DFT results

With AMSET without the carriers' screening of phonons (r2SCAN's bands fitted to HSE06's, with spin-orbit coupling), we obtain for monoclinic Cu9Sc5Se12 in Pm, monoclinic a μe (AMSET, 300 K) of 33 cm²/(V s), an AMSET power factor at room temperature and optimal electron doping of 4.1 μW/(cm K²), a Seebeck coefficient calculated with AMSET at room temperature and an electron concentration of 10¹⁹ cm⁻³ of -292 μV K⁻¹, a peak dimensionless figure of merit for electron carriers at room temperature with an assumed phonon thermal conductivity κph of 0.11, an AMSET-calculated n-type mobility at room temperature along the axis with the second-highest mobility of 9 cm²/(V s) and a polar optical phonon scattering rate of electrons in the pure crystal at room temperature of 51.6 per ps. Calculations on orthorhombic NaInSn3Ge2 in P21212, orthorhombic (temperature: 300, bands: hse06, carriers: electrons, doping: 19) with AMSET without the carriers' screening of phonons (r2SCAN's bands fitted to HSE06's, with spin-orbit coupling) yield a μe (AMSET, 300 K) of 1617 cm²/(V s), an AMSET-calculated n-type mobility at room temperature along the axis with the second-highest mobility of 1590 cm²/(V s), a relative contribution of polar optical phonons to electron scattering in the pure crystal at room temperature of 93 %, a polar optical phonon scattering rate of electrons in the pure crystal at room temperature of 7.9 per ps, an AMSET carrier mobility at an n-type doping level of 10¹⁹ cm⁻³ and T = 300 K of 925 cm²/(V s) and an electrical conductivity at an electron concentration of 10¹⁹ cm⁻³ and 300 K (AMSET) of 1483 S/cm. With AMSET (r2SCAN's bands fitted to HSE06's, with spin-orbit coupling), we obtain for tetragonal GaSbO4 in I41md, tetragonal (temperature: 300, bands: hse06, carriers: electrons, doping: 19) a μe (AMSET, 300 K) of 276 cm²/(V s), an AMSET-calculated n-type mobility at room temperature along the axis with the second-highest mobility of 258 cm²/(V s), a relative contribution of polar optical phonons to electron scattering in the pure crystal at room temperature of 94 %, a polar optical phonon scattering rate of electrons in the pure crystal at room temperature of 22.3 per ps, an AMSET carrier mobility at an n-type doping level of 10¹⁹ cm⁻³ and T = 300 K of 171 cm²/(V s) and an electrical conductivity at an electron concentration of 10¹⁹ cm⁻³ and 300 K (AMSET) of 273 S/cm. With AMSET without the carriers' screening of phonons (r2SCAN's bands fitted to HSE06's, with spin-orbit coupling), we obtain for rhombohedral Li3Zr4Ni4In3Sn in R3m, rhombohedral (temperature: 300, bands: hse06, carriers: electrons, doping: 19) a μe (AMSET, 300 K) of 101 cm²/(V s), an AMSET-calculated n-type mobility at room temperature along the axis with the second-highest mobility of 102 cm²/(V s), a relative contribution of polar optical phonons to electron scattering in the pure crystal at room temperature of 98 %, a polar optical phonon scattering rate of electrons in the pure crystal at room temperature of 20.3 per ps, an AMSET carrier mobility at an n-type doping level of 10¹⁹ cm⁻³ and T = 300 K of 71 cm²/(V s) and an electrical conductivity at an electron concentration of 10¹⁹ cm⁻³ and 300 K (AMSET) of 113 S/cm. Calculations on ScSiSe3 in R-3 (temperature: 300, bands: hse06, carriers: electrons, doping: 19) with AMSET without the carriers' screening of phonons (r2SCAN's bands fitted to HSE06's, with spin-orbit coupling) yield a μe (AMSET, 300 K) of 38 cm²/(V s), an AMSET-calculated n-type mobility at room temperature along the axis with the second-highest mobility of 57 cm²/(V s), a relative contribution of polar optical phonons to electron scattering in the pure crystal at room temperature of 97 %, a polar optical phonon scattering rate of electrons in the pure crystal at room temperature of 56.2 per ps, an AMSET carrier mobility at an n-type doping level of 10¹⁹ cm⁻³ and T = 300 K of 19 cm²/(V s) and an electrical conductivity at an electron concentration of 10¹⁹ cm⁻³ and 300 K (AMSET) of 31 S/cm. With AMSET without the carriers' screening of phonons (r2SCAN's bands fitted to HSE06's, with spin-orbit coupling), we obtain for CuZnAuSiTe4 in I-4 (temperature: 300, bands: hse06, carriers: electrons, doping: 19) a μe (AMSET, 300 K) of 274 cm²/(V s), an AMSET-calculated n-type mobility at room temperature along the axis with the second-highest mobility of 296 cm²/(V s), a relative contribution of polar optical phonons to electron scattering in the pure crystal at room temperature of 86 %, a polar optical phonon scattering rate of electrons in the pure crystal at room temperature of 17.9 per ps, an AMSET carrier mobility at an n-type doping level of 10¹⁹ cm⁻³ and T = 300 K of 170 cm²/(V s) and an electrical conductivity at an electron concentration of 10¹⁹ cm⁻³ and 300 K (AMSET) of 273 S/cm. With AMSET (r2SCAN's bands fitted to HSE06's, with spin-orbit coupling), we obtain for rhombohedral CdInGaSnO6 in R3, rhombohedral (temperature: 300, bands: hse06, carriers: electrons, doping: 19) a μe (AMSET, 300 K) of 286 cm²/(V s), an AMSET-calculated n-type mobility at room temperature along the axis with the second-highest mobility of 293 cm²/(V s), a relative contribution of polar optical phonons to electron scattering in the pure crystal at room temperature of 89 %, a polar optical phonon scattering rate of electrons in the pure crystal at room temperature of 24.8 per ps, an AMSET carrier mobility at an n-type doping level of 10¹⁹ cm⁻³ and T = 300 K of 216 cm²/(V s) and an electrical conductivity at an electron concentration of 10¹⁹ cm⁻³ and 300 K (AMSET) of 345 S/cm. Calculations on Ca3Mg2Cu2As4 in P-3m1 with AMSET without the carriers' screening of phonons (r2SCAN's bands fitted to HSE06's, with spin-orbit coupling) yield a μe (AMSET, 300 K) of 95 cm²/(V s), a Seebeck coefficient calculated with AMSET at room temperature and an electron concentration of 10¹⁹ cm⁻³ of -308 μV K⁻¹, an AMSET-calculated n-type mobility at room temperature along the axis with the second-highest mobility of 132 cm²/(V s), a polar optical phonon scattering rate of electrons in the pure crystal at room temperature of 43.2 per ps, a relative contribution of polar optical phonons to electron scattering in the pure crystal at room temperature of 95 % and an electrical conductivity at an electron concentration of 10¹⁹ cm⁻³ and 300 K (AMSET) of 104 S/cm. Calculations on orthorhombic In4Se2S in Pnnm, orthorhombic (temperature: 300, bands: hse06, carriers: electrons, doping: 19) with AMSET without the carriers' screening of phonons (r2SCAN's bands fitted to HSE06's, with spin-orbit coupling) yield a μe (AMSET, 300 K) of 263 cm²/(V s), an AMSET-calculated n-type mobility at room temperature along the axis with the second-highest mobility of 218 cm²/(V s), a relative contribution of polar optical phonons to electron scattering in the pure crystal at room temperature of 99 %, a polar optical phonon scattering rate of electrons in the pure crystal at room temperature of 43.2 per ps, an AMSET carrier mobility at an n-type doping level of 10¹⁹ cm⁻³ and T = 300 K of 212 cm²/(V s) and an electrical conductivity at an electron concentration of 10¹⁹ cm⁻³ and 300 K (AMSET) of 339 S/cm.